First-principles data

crystal	symmetry	case	theory	remark	result
AlAsS<sub>4</sub>	#112	-	r2SCAN meta-GGA	-	modulus of rigidity (G) 8 GPa; Young's modulus (Y) 20 GPa
Zn<sub>2</sub>BPN<sub>4</sub>	#82	(103) surface	r2SCAN meta-GGA	may be polar	γ<sub>surf</sub> 2.0 J m-2
TlSbSi2Se6	P-1	-	r²SCAN+rVV10	-	net spin moment 0.0 μB/atom
ZnNi<sub>15</sub>La<sub>47</sub>C	#8	-	r2SCAN meta-GGA	the magnetic order is undecided	site magnetic moment (max.) 0.12 μB; saturation magnetic polarisation J<sub>s</sub> 0.02 T; absolute spin polarisation at the Fermi level 2 %
InNi<sub>4</sub>Sc	#216	(210) surface, nonmagnetic calculation	r2SCAN meta-GGA	-	γ<sub>surf</sub> 2.0 J m-2
W<sub>2</sub>V<sub>2</sub>O<sub>11</sub>	#38	-	r2SCAN meta-GGA	-	formation energy per atom -2.3 eV/atom
Al<sub>2</sub>FeTe<sub>4</sub>	#166	-	r²SCAN+rVV10	-	site magnetic moment (max.) 3.35 μB; saturation magnetic polarisation J<sub>s</sub> 0.00 T; min(E<sub>non</sub>-FM) − E<sub>FM</sub> -49 meV per magnetic atom
stannite-type HgCu<sub>2</sub>SiTe<sub>4</sub>	-	(001) surface	r²SCAN+rVV10	may be polar	γ<sub>surf</sub> 0.9 J m-2
Sc<sub>3</sub>AsSe<sub>3</sub>	#214	-	HSE06 hybrid DFT	-	theoretical minimum direct band gap 0.55 eV; theoretical energy gap including spin-orbit interaction 0.40 eV
AlGa<sub>2</sub>ScO<sub>6</sub>	#33	-	PBE0	-	mean atomic volume 11 Å³/atom
thorium ditelluride	#62	-	r2SCAN meta-GGA	-	net spin moment 0.0 μB/atom
Ir<sub>3</sub>Se<sub>6</sub>Br<sub>2</sub>	#148	-	r2SCAN meta-GGA	-	ρ 8.77 g/cm³; energy relative to competing phases 267 meV per atom; crystal binding energy relative to isolated atoms 3.74 eV/atom; N(E<sub>F</sub>) 0.16 per eV per atom
Bi10Se3	R-3m	-	r²SCAN+D4	-	formation energy per atom -0.2 eV/atom
Cu<sub>10</sub>Ni<sub>5</sub>C<sub>2</sub>	#164	-	r2SCAN meta-GGA	the magnetic order is undecided	net spin moment 0.1 μB/atom
Zr<sub>4</sub>Sc<sub>8</sub>Cs<sub>3</sub>O<sub>8</sub>N<sub>8</sub>	#8	-	r²SCAN+rVV10	-	energy relative to competing phases 35 meV per atom; crystal binding energy relative to isolated atoms 6.57 eV/atom; N(E<sub>F</sub>) 0.12 per eV per atom
Ba6Al2TeO12	Fmmm	-	r²SCAN+rVV10	-	formation energy per atom -2.9 eV/atom